Relaxed structures from a DFT study of a Si vacancy near the interface of HfO2 on Si(001)

They can include metastable forms and reference structures, such as a clean host or a free molecule. Learned potentials proposed many of the starting structures, and made any amorphous part.

A periodic cell (H4Hf39O90Si103, charge +2), relaxed in r2SCAN:
236
Lattice="10.8885 0 0 0 10.8885 0 -0.3885 -0.5417 31.6355" pbc="T T T"
O 1.51 9.423 0.164
O 6.684 9.689 0.153
O 1.382 4.226 0.291
Si 7.771 8.459 0.439
Si 0.274 10.476 0.393
Si 2.528 3.077 0.551
Si 5.691 0.008 0.668
Si 5.981 4.977 0.733
Si 0.127 5.205 0.658
Si 2.589 8.304 0.676
Si 7.625 3.206 0.799
Si 1.323 1.32 1.702
Si 9.497 9.521 1.795
Si 4.133 4.085 1.933
Si 1.301 6.802 1.94
Si 6.821 6.828 1.906
Si 4.101 9.611 1.903
Si 9.412 4.051 2.034
Si 6.891 1.441 2.145
Si 0.009 2.664 3.123
Si 2.666 0.054 3.202
Si 2.708 5.447 3.237
Si 5.433 8.204 3.236
Si 10.781 8.151 3.223
Si 8.367 0.051 3.346
Si 8.164 5.54 3.348
Si 5.35 2.696 3.373
Si 1.23 9.59 4.521
Si 1.303 4.052 4.569
Si 6.719 4.144 4.62
Si 4.008 6.866 4.599
Si 6.827 9.58 4.588
Si 3.965 1.357 4.667
Si 9.494 6.862 4.696
Si 10.649 0.058 5.799
Si 5.373 -0.016 5.938
Si -0.039 5.439 5.944
Si 2.589 8.216 5.935
Si 2.609 2.726 5.988
Si 5.325 5.485 6.006
Si 8.074 8.191 5.995
Si 7.953 2.852 6.108
Si 1.151 1.377 7.229
Si 6.684 1.341 7.344
Si 3.961 4.103 7.341
Si 9.479 4.105 7.314
Si 1.279 6.821 7.32
Si 6.695 6.843 7.327
Si 3.978 9.535 7.286
Si 9.406 9.59 7.301
Si 2.561 0.008 8.583
Si 8.05 5.466 8.649
Si 8.05 0.007 8.718
Si 5.314 2.741 8.699
Si 10.773 2.723 8.684
Si 2.61 5.462 8.716
Si 5.306 8.178 8.677
Si 10.775 8.193 8.651
Si 3.898 1.352 9.998
Si 9.412 1.387 10.045
Si 6.711 4.112 10.008
Si 9.411 6.811 10.022
Si 1.262 9.543 9.994
Si 6.646 9.526 10.049
Si 1.233 4.081 10.056
Si 3.987 6.812 10.062
Si -0.086 0.02 11.357
Si 5.242 -0.005 11.382
Si 2.58 2.706 11.415
Si 8.058 2.776 11.375
Si -0.13 5.447 11.412
Si 5.344 5.427 11.405
Si 7.981 8.115 11.379
Si 2.599 8.183 11.379
Si 6.599 1.457 12.632
Si 9.393 9.521 12.597
Si 3.973 4.058 12.744
Si 1.274 6.801 12.736
Si 1.227 1.351 12.812
Si 9.397 4.095 12.807
Si 6.662 6.755 12.827
Si 3.91 9.516 12.802
Si 8.001 0.063 13.81
Si 10.715 8.17 13.972
Si 2.67 5.436 14.107
Si 2.567 -0.007 14.21
Si 5.298 2.717 14.154
Si -0.104 2.751 14.18
Si 8.021 5.389 14.227
Si 5.241 8.107 14.152
Si 6.697 9.617 15.158
Si 9.25 1.342 15.302
Si 9.488 6.79 15.422
Si 1.14 9.442 15.442
Si 1.328 4.115 15.525
Si 3.981 1.327 15.579
Si 6.617 4.042 15.628
Si 3.942 6.747 15.648
Si 8.115 8.355 16.442
Si 10.331 -0.272 16.558
Si 0.354 5.889 16.727
Si 2.002 7.641 16.669
Si 5.561 -0.001 16.763
Si 7.698 2.304 16.807
Si 2.918 2.979 16.905
Si 5.152 5.22 17.115
O 9.184 9.499 17.194
O 6.651 1.117 17.335
O 6.971 7.664 17.323
O 4.034 4.04 17.572
O 10.578 0.449 18.014
H 8.406 2.841 17.993
O 4.997 9.9 17.96
H 2.184 8.075 18.071
O -0.012 5.429 18.228
O 2.355 2.335 18.297
O 5.736 5.773 18.541
Hf 5.963 8.005 19.042
Hf 9.218 10.235 19.298
O 7.705 8.99 19.404
Hf 0.981 1.401 19.459
O 1.647 10.291 19.527
O 3.89 7.88 19.572
Hf 3.65 9.991 19.696
O 10.559 2.842 19.78
O 8.556 6.159 19.836
O 8.066 0.893 19.873
O 4.307 1.052 19.935
O 5.953 3.016 20.009
Hf 10.089 4.862 19.957
Hf 3.924 3.164 20.198
O 10.102 8.739 20.284
Hf 6.805 4.959 20.439
O 2.455 4.547 20.481
O 8.48 3.779 20.64
O 5.463 9.714 20.611
O 10.468 0.378 20.779
Hf 6.227 0.883 20.761
O 6.5 7.142 20.761
O 4.789 5.054 21.045
O 2.068 1.962 21.069
Hf 3.304 6.6 21.124
Hf 8.377 7.848 21.166
Hf 9.182 2.014 21.364
O 0.316 5.27 21.535
Hf 0.831 9.565 21.459
O 1.488 7.634 21.575
O 2.919 10.07 21.627
O 7.585 9.897 21.892
O 7.281 1.947 22.158
O 4.043 2.861 22.235
Hf 1.627 3.796 22.272
O 4.38 7.658 22.318
O 9.099 6.336 22.412
O 6.869 4.946 22.487
O 5.233 0.458 22.639
O -0.254 2.814 22.555
Hf 3.193 0.871 22.724
Hf 5.67 9.086 22.731
O 10.131 8.719 22.825
O 3.009 5.411 22.928
Hf 0.122 6.75 22.991
Hf 4.998 4.508 23.22
O 1.02 -0.298 23.278
O 7.388 7.965 23.266
O 9.176 0.77 23.399
O 2.008 2.236 23.669
Hf 8.59 9.748 23.709
O 0.822 5.022 24.046
Hf 7.785 6.01 24.011
Hf 0.178 1.461 24.076
Hf 6.771 1.494 24.066
O 1.599 7.694 24.343
O 6.026 3.262 24.398
O 3.276 -0.262 24.471
O 5.669 5.989 24.509
O 6.626 10.362 24.464
O 4.944 8.564 24.74
O 9.886 6.647 24.833
Hf 2.586 5.947 24.931
O 3.633 4.192 25.087
O 8.505 4.413 25.189
Hf 1.618 9.565 25.197
O 0.197 2.835 25.535
O 5.093 1.358 25.575
Hf 10.461 4.776 25.745
O 8.824 9.595 25.699
O 0.702 0.384 25.793
O 7.972 1.515 25.756
Hf 4.805 10.276 25.83
O 7.589 6.997 25.885
Hf 5.61 7.238 26.108
Hf 4.319 2.969 26.441
O 1.36 5.57 26.518
O 3.603 6.768 26.512
Hf 9.361 7.746 26.558
O 0.309 8.694 26.72
O 3.064 9.401 26.695
Hf 7.724 3.307 26.807
O 5.864 4.217 26.889
O 6.182 9.198 27.052
Hf 7.975 -0.103 27.269
Hf 0.425 1.806 27.347
O 9.708 3.358 27.35
O 2.436 2.682 27.361
O 9.868 5.968 27.511
O 4.421 0.347 27.947
O 9.788 0.461 27.871
O 7.068 1.742 27.997
Hf 2.195 6.563 28.084
O 5.976 6.783 28.182
O 8.852 8.866 28.215
O 1.398 0.172 28.53
Hf 3.044 9.856 28.613
O 7.769 4.365 28.724
Hf -0.125 9.679 28.658
O 4.677 2.967 28.758
O 3.579 5.276 28.757
Hf 5.779 4.898 28.867
O 1.631 8.374 28.949
Hf 9.988 4.575 29.014
O 6.964 -0.398 29.141
O 0.451 2.919 29.113
Hf 2.426 3.572 29.181
O 1.097 5.303 29.202
Hf 6.417 8.54 29.177
Hf 5.608 1.174 29.264
O 4.497 8.818 29.511
O 7.574 7.47 30.54
O 10.24 10.168 30.536
O 2.779 2.326 30.723
O 5.438 4.839 30.821
H 7.526 2.236 31.016
O 9.761 4.985 30.984
O 4.947 0.437 31.061
H 2.844 7.064 31.168

A periodic cell (H4Hf39O90Si103, charge +1, net moment 1 μB), relaxed in r2SCAN:
236
Lattice="10.8885 0 0 0 10.8885 0 -0.3885 -0.5417 31.6355" pbc="T T T"
O 1.356 4.267 0.26
Si 0.577 10.42 0.265
Si 7.887 8.319 0.47
Si 2.473 3.084 0.577
Si 0.137 5.323 0.596
Si 2.865 8.495 0.609
O 7.239 9.821 0.622
Si 5.987 4.969 0.782
Si 6.117 0.087 0.956
Si 7.69 3.256 0.963
Si 10.119 8.773 1.329
Si 1.27 1.357 1.707
Si 1.302 7.061 1.752
Si 4.091 4.122 1.941
Si 9.507 4.249 2.009
Si 6.791 6.839 1.964
Si 4.293 9.737 1.961
Si 7.181 1.534 2.527
Si 2.706 0.137 3.174
Si 10.759 2.674 3.17
Si 2.631 5.544 3.22
Si 5.402 8.199 3.308
Si 5.387 2.797 3.441
Si 8.152 5.581 3.385
Si 10.81 8.23 3.407
Si 9.084 1.459 4.323
Si 1.23 4.115 4.516
Si 3.916 6.924 4.62
Si 1.286 9.712 4.568
Si 3.951 1.449 4.681
Si 6.672 4.272 4.709
Si 6.688 9.562 4.681
Si 9.452 6.893 4.756
Si 10.555 0.095 5.772
Si 5.316 0.05 5.982
Si 2.557 2.814 5.964
Si 8.011 2.809 5.951
Si 10.812 5.459 5.978
Si 5.253 5.575 6.014
Si 2.557 8.286 5.968
Si 8.049 8.264 6.038
Si 1.089 1.438 7.2
Si 6.661 1.432 7.328
Si 9.396 4.133 7.308
Si 3.917 4.157 7.35
Si 1.236 6.868 7.334
Si 6.639 6.908 7.349
Si 3.93 9.599 7.332
Si 9.395 9.63 7.341
Si 2.491 0.078 8.581
Si 8.014 5.501 8.636
Si 8.005 0.068 8.705
Si 5.279 2.772 8.686
Si 10.721 2.775 8.668
Si 2.573 5.51 8.722
Si 5.271 8.242 8.702
Si 10.731 8.223 8.677
Si 3.85 1.405 9.993
Si 9.373 1.432 10.042
Si 6.664 4.156 10.002
Si 9.353 6.843 10.028
Si 1.218 9.588 10.002
Si 1.185 4.123 10.05
Si 3.949 6.859 10.072
Si 6.615 9.588 10.058
Si 5.196 0.044 11.378
Si -0.134 0.059 11.358
Si 2.534 2.748 11.411
Si 8.014 2.817 11.367
Si 5.307 5.463 11.402
Si 10.71 5.48 11.409
Si 2.559 8.227 11.38
Si 7.941 8.158 11.381
Si 6.559 1.494 12.629
Si 9.35 9.557 12.602
Si 3.933 4.094 12.74
Si 1.233 6.833 12.729
Si 1.185 1.388 12.808
Si 9.358 4.124 12.806
Si 6.62 6.79 12.826
Si 3.874 9.551 12.801
Si 7.961 0.099 13.807
Si 10.674 8.195 13.965
Si 5.254 2.744 14.146
Si 2.632 5.467 14.103
Si 2.525 0.022 14.201
Si -0.145 2.778 14.182
Si 7.981 5.415 14.22
Si 5.199 8.134 14.15
Si 6.665 9.637 15.149
Si 9.212 1.366 15.306
Si 9.459 6.803 15.415
Si 1.106 9.461 15.431
Si 1.301 4.135 15.522
Si 3.948 1.341 15.573
Si 6.583 4.056 15.619
Si 3.906 6.768 15.653
Si 8.079 8.361 16.418
Si 10.293 -0.264 16.538
Si 0.326 5.904 16.721
Si 1.965 7.663 16.668
Si 5.529 0.007 16.753
Si 7.655 2.317 16.806
Si 2.89 2.989 16.898
Si 5.123 5.224 17.105
O 9.147 9.505 17.182
O 6.607 1.131 17.342
O 6.936 7.662 17.301
O 4.01 4.041 17.589
O 4.973 9.894 17.949
O 10.55 0.436 18.008
H 8.352 2.858 17.999
H 2.134 8.104 18.069
O -0.031 5.427 18.224
O 2.345 2.334 18.301
O 5.727 5.761 18.535
Hf 5.951 7.978 19.028
Hf 9.201 10.199 19.282
Hf 0.962 1.366 19.432
O 7.698 8.945 19.393
O 1.631 10.261 19.507
O 3.876 7.846 19.556
Hf 3.633 9.952 19.668
O 10.544 2.81 19.768
O 8.529 6.121 19.813
O 8.044 0.853 19.86
O 4.272 1.02 19.925
Hf 10.068 4.828 19.933
O 5.93 2.973 19.991
Hf 3.892 3.132 20.14
O 10.095 8.699 20.258
Hf 6.786 4.928 20.412
O 2.432 4.512 20.456
O 8.457 3.738 20.611
O 5.452 9.689 20.59
Hf 6.199 0.876 20.735
O 10.452 0.34 20.767
O 6.485 7.115 20.759
O 2.038 1.921 21.047
O 4.77 5.015 21.012
Hf 3.289 6.558 21.097
Hf 8.371 7.808 21.153
Hf 9.168 1.98 21.34
Hf 0.816 9.518 21.434
O 0.3 5.218 21.513
O 1.471 7.586 21.55
O 2.901 10.026 21.604
O 7.593 9.823 21.875
O 7.278 1.904 22.144
O 4.01 2.823 22.187
Hf 1.612 3.74 22.243
O 4.36 7.614 22.296
O 9.084 6.274 22.385
O -0.274 2.76 22.547
O 6.85 4.885 22.462
O 5.229 0.43 22.615
Hf 3.191 0.831 22.685
Hf 5.669 9.031 22.696
O 10.111 8.655 22.798
O 2.995 5.354 22.901
Hf 0.109 6.693 22.967
Hf 4.976 4.441 23.183
O 0.997 -0.368 23.266
O 7.377 7.9 23.26
O 9.147 0.719 23.414
O 1.997 2.176 23.64
Hf 8.58 9.685 23.699
O 0.807 4.957 24.017
Hf 7.777 5.938 23.987
Hf 0.172 1.397 24.058
Hf 6.786 1.43 24.054
O 5.963 3.165 24.347
O 1.591 7.632 24.314
O 3.28 -0.3 24.44
O 6.609 10.301 24.419
O 5.66 5.913 24.481
O 4.928 8.505 24.704
O 9.869 6.571 24.802
Hf 2.569 5.874 24.899
O 3.622 4.128 25.077
O 8.484 4.333 25.176
Hf 1.628 9.507 25.17
O 0.212 2.769 25.516
O 5.123 1.284 25.646
Hf 10.447 4.699 25.718
O 8.791 9.527 25.688
O 0.709 0.321 25.771
O 7.947 1.445 25.775
Hf 4.796 10.207 25.809
O 7.579 6.923 25.865
Hf 5.595 7.164 26.062
Hf 4.325 2.913 26.443
O 1.353 5.488 26.487
O 3.587 6.712 26.47
Hf 9.352 7.675 26.524
O 0.298 8.634 26.652
O 3.071 9.379 26.691
Hf 7.734 3.234 26.84
O 5.877 4.13 26.885
O 6.154 9.123 27.01
Hf 7.979 -0.16 27.276
Hf 0.443 1.743 27.335
O 9.726 3.287 27.326
O 2.456 2.603 27.368
O 9.877 5.902 27.479
O 9.801 0.389 27.845
Hf 2.209 6.465 28.047
O 4.437 0.275 28.079
O 7.119 1.679 28.065
O 5.925 6.694 28.125
O 8.871 8.777 28.195
O 1.407 0.099 28.497
Hf -0.11 9.593 28.593
Hf 3.042 9.793 28.634
O 7.787 4.314 28.712
O 3.602 5.186 28.734
O 4.715 2.889 28.794
Hf 5.779 4.814 28.889
O 1.637 8.268 28.866
Hf 10.015 4.52 28.991
O 0.462 2.84 29.103
Hf 6.364 8.451 29.091
O 6.981 10.384 29.114
Hf 2.445 3.486 29.197
O 1.128 5.212 29.17
Hf 5.682 1.099 29.361
O 4.51 8.791 29.586
O 7.325 7.424 30.546
O 10.336 10.054 30.487
O 2.778 2.284 30.766
O 5.499 4.774 30.841
O 9.805 5.101 30.889
H 7.563 2.211 31.198
H 3.105 7.083 31.214
O 5.37 0.442 31.279
O 1.65 9.198 31.516

A periodic cell (H4Hf39O90Si103, net moment 2 μB), relaxed in r2SCAN:
236
Lattice="10.8885 0 0 0 10.8885 0 -0.3885 -0.5417 31.6355" pbc="T T T"
O 1.74 9.534 0.02
O 6.802 9.668 0.137
O 1.403 4.229 0.224
Si 0.393 10.434 0.345
Si 7.802 8.339 0.403
Si 2.504 3.03 0.554
Si 0.182 5.276 0.626
Si 2.726 8.379 0.66
Si 5.95 0.018 0.829
Si 6.008 4.89 0.788
Si 7.702 3.156 0.944
Si 9.666 9.246 1.54
Si 1.282 1.331 1.695
Si 4.144 3.993 1.938
Si 6.795 6.799 1.915
Si 1.392 6.851 1.887
Si 4.198 9.673 1.933
Si 9.518 4.173 1.976
Si 7.21 1.353 2.445
Si 2.664 0.077 3.184
Si 10.778 2.628 3.166
Si 2.72 5.411 3.227
Si 10.814 8.124 3.224
Si 8.163 5.529 3.339
Si 5.388 8.152 3.257
Si 5.433 2.645 3.394
Si 9.107 1.372 4.287
Si 1.264 4.043 4.519
Si 1.224 9.6 4.507
Si 6.689 4.185 4.646
Si 3.954 6.843 4.608
Si 6.686 9.508 4.636
Si 3.957 1.369 4.667
Si 9.483 6.858 4.684
Si 10.571 0.021 5.745
Si 8.029 2.74 5.905
Si -0.064 5.416 5.933
Si 2.553 8.216 5.912
Si 5.32 -0.02 5.965
Si 2.573 2.739 5.961
Si 5.293 5.501 5.985
Si 8.065 8.202 5.98
Si 1.103 1.361 7.183
Si 6.674 1.375 7.297
Si 3.937 4.1 7.326
Si 9.414 4.076 7.264
Si 1.248 6.811 7.304
Si 6.673 6.844 7.315
Si 3.926 9.524 7.296
Si 9.395 9.569 7.308
Si 2.506 0.012 8.563
Si 10.737 2.722 8.636
Si 8.04 5.444 8.61
Si 10.744 8.171 8.647
Si 8.018 0.015 8.678
Si 5.298 2.719 8.662
Si 2.588 5.458 8.695
Si 5.285 8.176 8.663
Si 3.865 1.351 9.969
Si 9.385 1.385 10.017
Si 1.198 4.073 10.025
Si 6.68 4.108 9.981
Si 3.962 6.809 10.049
Si 9.372 6.791 10.005
Si 1.227 9.535 9.985
Si 6.622 9.535 10.027
Si -0.121 0.017 11.339
Si 8.031 2.773 11.35
Si 5.213 -0.002 11.358
Si 2.551 2.702 11.388
Si 5.323 5.419 11.382
Si 10.73 5.436 11.392
Si 7.957 8.113 11.355
Si 2.576 8.182 11.363
Si 6.574 1.453 12.615
Si 9.36 9.518 12.584
Si 3.945 4.053 12.723
Si 1.248 6.795 12.716
Si 1.201 1.349 12.791
Si 9.373 4.086 12.791
Si 6.635 6.752 12.807
Si 3.888 9.513 12.787
Si 7.975 0.061 13.797
Si 10.69 8.166 13.953
Si 5.271 2.713 14.135
Si 2.647 5.431 14.09
Si 5.219 8.102 14.136
Si 2.542 -0.01 14.192
Si -0.127 2.745 14.167
Si 7.998 5.386 14.207
Si 6.677 9.609 15.149
Si 9.23 1.335 15.292
Si 9.469 6.783 15.407
Si 1.118 9.436 15.427
Si 1.311 4.109 15.515
Si 3.96 1.319 15.569
Si 6.595 4.036 15.611
Si 3.921 6.74 15.637
Si 8.1 8.348 16.426
Si 10.312 -0.279 16.546
Si 0.336 5.883 16.714
Si 1.981 7.636 16.657
Si 5.545 -0.009 16.751
Si 7.676 2.298 16.79
Si 2.904 2.974 16.895
Si 5.136 5.212 17.104
O 9.166 9.492 17.194
O 6.63 1.112 17.332
O 6.966 7.657 17.325
O 4.022 4.029 17.581
O 10.565 0.435 18.011
H 8.378 2.836 17.981
O 4.99 9.892 17.962
H 2.158 8.07 18.06
O -0.029 5.428 18.222
O 2.343 2.333 18.296
O 5.725 5.763 18.535
Hf 5.954 7.996 19.03
Hf 9.205 10.223 19.292
Hf 0.968 1.39 19.446
O 7.692 8.98 19.408
O 1.641 10.284 19.527
O 3.882 7.875 19.573
Hf 3.646 9.984 19.69
O 10.547 2.833 19.772
O 8.545 6.15 19.838
O 8.054 0.881 19.873
O 4.292 1.05 19.93
Hf 10.08 4.855 19.947
O 5.939 3.005 20.019
Hf 3.904 3.161 20.179
O 10.088 8.732 20.289
Hf 6.794 4.954 20.434
O 2.441 4.546 20.473
O 8.468 3.769 20.631
O 5.454 9.716 20.617
O 10.458 0.369 20.775
Hf 6.213 0.889 20.762
O 6.488 7.132 20.755
O 4.777 5.05 21.036
O 2.05 1.956 21.058
Hf 3.301 6.598 21.124
Hf 8.359 7.843 21.172
Hf 9.177 2.007 21.358
O 0.302 5.262 21.53
Hf 0.825 9.559 21.457
O 1.48 7.627 21.568
O 2.914 10.062 21.623
O 7.581 9.881 21.897
O 7.287 1.934 22.164
O 4.014 2.866 22.219
Hf 1.62 3.788 22.266
O 4.374 7.654 22.322
O 9.089 6.332 22.413
O 6.858 4.939 22.483
O 5.225 0.47 22.634
O -0.264 2.803 22.551
Hf 3.185 0.866 22.718
Hf 5.661 9.089 22.742
O 10.13 8.715 22.835
O 3 5.4 22.926
Hf 0.115 6.739 22.992
Hf 4.985 4.5 23.218
O 1.024 -0.3 23.268
O 7.376 7.953 23.268
O 9.167 0.758 23.419
O 2.001 2.232 23.66
Hf 8.583 9.733 23.719
O 0.813 5.011 24.04
Hf 7.778 5.993 24.019
Hf 0.175 1.453 24.079
Hf 6.782 1.483 24.081
O 1.604 7.684 24.328
O 5.987 3.228 24.365
O 6.607 10.352 24.447
O 3.291 -0.255 24.465
O 5.669 5.972 24.513
O 4.938 8.555 24.748
O 9.875 6.63 24.827
Hf 2.58 5.93 24.933
O 3.633 4.185 25.106
O 8.49 4.393 25.195
Hf 1.624 9.555 25.195
O 0.208 2.828 25.529
O 5.116 1.347 25.651
Hf 10.451 4.763 25.75
O 8.785 9.583 25.706
O 0.711 0.378 25.781
O 7.951 1.498 25.783
O 7.586 6.985 25.887
Hf 4.805 10.264 25.851
Hf 5.609 7.226 26.122
Hf 4.325 2.967 26.485
O 1.358 5.56 26.513
O 3.597 6.763 26.504
Hf 9.361 7.739 26.558
O 0.299 8.695 26.659
O 3.067 9.423 26.699
Hf 7.735 3.288 26.856
O 5.884 4.203 26.902
O 6.157 9.18 27.063
Hf 7.971 -0.118 27.309
O 9.725 3.35 27.34
Hf 0.434 1.802 27.354
O 2.443 2.671 27.386
O 9.874 5.964 27.502
O 9.794 0.454 27.858
O 4.438 0.328 28.059
O 7.107 1.729 28.066
Hf 2.219 6.529 28.09
O 5.931 6.773 28.182
O 8.873 8.855 28.214
O 1.401 0.168 28.507
Hf -0.117 9.667 28.646
Hf 3.035 9.854 28.633
O 7.792 4.36 28.726
O 4.704 2.945 28.763
O 3.603 5.243 28.774
Hf 5.79 4.881 28.909
O 1.62 8.344 28.887
Hf 10.006 4.579 29.023
O 0.45 2.897 29.115
O 6.963 -0.436 29.151
Hf 2.43 3.539 29.226
O 1.122 5.272 29.18
Hf 6.359 8.515 29.223
Hf 5.654 1.169 29.365
O 4.453 8.805 29.567
O 7.445 7.321 30.487
O 10.305 10.158 30.5
O 2.789 2.258 30.722
O 5.502 4.705 30.846
O 9.847 5.107 30.927
H 7.543 2.144 31.154
H 2.985 7.073 31.191
O 5.215 0.511 31.25

A periodic cell (H4Hf39O90Si103, charge +2), relaxed in r2SCAN:
236
Lattice="10.8885 0 0 0 10.8885 0 -0.3885 -0.5417 31.6355" pbc="T T T"
Si 0.765 10.606 0.239
O 1.398 4.341 0.347
Si 2.539 3.182 0.619
Si 0.188 5.416 0.616
Si 2.941 8.592 0.649
Si 7.353 8.753 0.576
O 9.007 8.869 0.572
Si 6.045 4.998 0.786
Si 7.765 3.283 1.02
Si 6.302 -0.015 1.1
Si 10.325 9.107 1.45
Si 1.356 1.473 1.759
Si 1.413 7.105 1.802
Si 4.18 4.155 1.978
Si 9.551 4.34 2.043
Si 6.769 6.924 1.98
Si 4.331 9.831 2.052
Si 7.301 1.53 2.624
Si 2.727 0.208 3.235
Si 10.797 2.755 3.204
Si 2.7 5.577 3.227
Si 8.165 5.67 3.383
Si 0.011 8.215 3.439
Si 5.336 8.178 3.357
Si 5.459 2.812 3.462
Si 9.149 1.535 4.385
Si 1.282 4.176 4.538
Si 1.304 9.769 4.605
Si 3.98 1.52 4.717
Si 6.712 4.332 4.719
Si 3.884 6.932 4.715
Si 9.484 6.926 4.772
Si 6.523 9.418 4.895
Si 10.6 0.161 5.814
Si 5.329 0.146 6.048
Si 2.593 2.884 5.999
Si 8.054 2.889 5.982
Si -0.034 5.508 6.002
Si 5.288 5.613 6.047
Si 2.557 8.345 6.018
Si 8.147 8.317 6.086
Si 1.128 1.503 7.231
Si 9.437 4.197 7.341
Si 6.713 1.507 7.368
Si 3.949 4.211 7.391
Si 1.247 6.922 7.377
Si 6.651 6.966 7.377
Si 3.943 9.639 7.379
Si 9.438 9.714 7.394
Si 2.517 0.147 8.614
Si 8.031 0.13 8.747
Si 5.306 2.826 8.719
Si 10.755 2.833 8.697
Si 8.057 5.569 8.66
Si 5.3 8.3 8.739
Si 10.753 8.279 8.717
Si 2.599 5.568 8.751
Si 3.879 1.46 10.025
Si 6.688 4.22 10.018
Si 1.249 9.641 10.026
Si 9.406 1.491 10.068
Si 1.213 4.178 10.078
Si 3.972 6.912 10.098
Si 9.376 6.903 10.066
Si 6.641 9.645 10.092
Si -0.107 0.112 11.376
Si 5.214 0.093 11.405
Si 2.558 2.802 11.436
Si 8.042 2.877 11.379
Si 5.33 5.516 11.42
Si 10.734 5.529 11.434
Si 7.957 8.208 11.412
Si 2.582 8.279 11.4
Si 6.578 1.553 12.635
Si 9.376 9.607 12.613
Si 1.256 6.883 12.746
Si 1.206 1.438 12.825
Si 3.956 4.149 12.757
Si 9.378 4.173 12.825
Si 6.636 6.835 12.85
Si 3.89 9.597 12.822
Si 7.979 0.151 13.802
Si 10.69 8.238 13.975
Si 2.654 5.52 14.119
Si 2.537 0.066 14.212
Si -0.131 2.822 14.195
Si 5.277 2.799 14.156
Si 7.994 5.453 14.235
Si 5.206 8.173 14.166
Si 6.678 9.682 15.133
Si 9.22 1.409 15.308
Si 9.468 6.843 15.417
Si 1.121 9.5 15.439
Si 1.316 4.184 15.524
Si 3.965 1.39 15.561
Si 6.602 4.096 15.64
Si 3.924 6.809 15.681
Si 8.064 8.383 16.41
Si 10.285 -0.241 16.52
Si 5.532 0.042 16.733
Si 0.332 5.946 16.724
Si 1.973 7.702 16.677
Si 7.663 2.345 16.819
Si 2.904 3.03 16.885
Si 5.144 5.258 17.133
O 9.14 9.525 17.158
O 6.606 1.161 17.338
O 6.903 7.685 17.269
O 4.024 4.069 17.602
O 4.952 9.913 17.894
O 10.531 0.455 17.986
H 8.365 2.874 18.012
H 2.123 8.146 18.077
O -0.044 5.46 18.215
O 2.35 2.355 18.271
O 5.745 5.776 18.57
Hf 5.973 7.963 19.046
Hf 9.208 10.182 19.261
Hf 0.965 1.362 19.387
O 7.738 8.892 19.368
O 1.632 10.263 19.435
O 3.883 7.825 19.519
Hf 3.624 9.926 19.601
O 10.537 2.812 19.721
O 8.042 0.83 19.82
O 8.483 6.112 19.8
O 4.252 1.012 19.888
O 5.93 2.978 19.946
Hf 10.044 4.83 19.908
Hf 3.888 3.143 20.072
O 10.134 8.675 20.201
O 2.432 4.512 20.409
Hf 6.773 4.906 20.48
O 5.48 9.671 20.49
O 8.449 3.727 20.576
O 10.461 0.327 20.731
Hf 6.182 0.891 20.672
O 6.487 7.167 20.857
O 2.031 1.931 20.99
O 4.768 5.005 21.02
Hf 3.256 6.513 21.05
Hf 8.437 7.786 21.148
Hf 9.183 1.973 21.273
Hf 0.821 9.486 21.39
O 0.3 5.199 21.474
O 1.459 7.555 21.512
O 2.881 10.017 21.536
O 7.656 9.766 21.835
O 7.296 1.922 22.079
O 4.024 2.797 22.102
Hf 1.6 3.724 22.203
O 4.302 7.598 22.232
O 9.065 6.191 22.358
O 5.262 0.394 22.501
O 10.601 2.746 22.499
O 6.816 4.702 22.537
Hf 5.718 8.894 22.549
Hf 3.237 0.841 22.564
O 10.083 8.584 22.728
O 2.991 5.304 22.883
Hf 0.105 6.649 22.953
Hf 4.901 4.33 23.249
O 0.909 10.459 23.238
O 7.42 7.866 23.275
O 9.106 0.717 23.438
O 2.003 2.149 23.564
Hf 8.603 9.627 23.673
Hf 0.177 1.398 24.018
Hf 6.93 1.405 23.974
O 0.789 4.929 23.998
Hf 7.79 5.867 24
O 3.283 -0.25 24.305
O 1.575 7.608 24.262
O 5.568 2.747 24.445
O 6.584 10.368 24.351
O 5.707 5.781 24.496
O 5.018 8.388 24.551
O 9.854 6.538 24.783
Hf 2.537 5.85 24.912
O 3.616 4.141 25.078
Hf 1.557 9.506 25.101
O 8.461 4.274 25.204
O 0.175 2.771 25.467
Hf 4.782 10.136 25.547
O 0.727 0.363 25.719
Hf 10.458 4.707 25.729
O 8.654 9.493 25.663
O 7.877 1.455 25.805
O 7.587 6.89 25.852
Hf 5.607 7.107 26.025
O 5.08 0.999 26.437
Hf 4.372 2.844 26.445
O 3.6 6.735 26.405
O 1.369 5.5 26.518
Hf 9.351 7.672 26.52
O 0.226 8.728 26.484
O 3.036 9.516 26.577
O 5.938 4.043 26.917
O 5.919 9.059 26.942
Hf 7.802 3.178 26.97
Hf 7.905 -0.173 27.264
Hf 0.437 1.744 27.296
O 2.466 2.538 27.319
O 9.801 3.331 27.35
O 9.903 5.922 27.492
O 9.73 0.425 27.77
Hf 2.374 6.505 28.119
O 6.011 6.676 28.141
O 7.244 1.659 28.239
O 8.87 8.786 28.158
O 1.3 0.113 28.431
Hf 2.764 9.662 28.52
O 3.707 5.034 28.595
Hf -0.271 9.641 28.639
O 4.709 2.685 28.802
O 7.843 4.328 28.768
O 1.265 8.25 28.812
Hf 5.838 4.802 28.872
O 3.785 7.918 28.923
Hf 10.155 4.568 29.007
Hf 5.734 8.541 28.972
O 6.92 10.261 29.021
O 0.518 2.843 29.101
O 4.439 -0.456 29.184
Hf 2.517 3.417 29.151
O 1.269 5.21 29.221
Hf 5.757 1.007 29.504
O 10.392 10.225 30.547
O 6.399 7.925 30.74
O 2.816 2.329 30.822
O 5.538 4.742 30.839
O 9.879 5.183 30.899
H 7.694 2.246 31.273
H 3.236 7.172 31.3
O 5.729 0.45 31.459
O 1.788 9.294 31.468
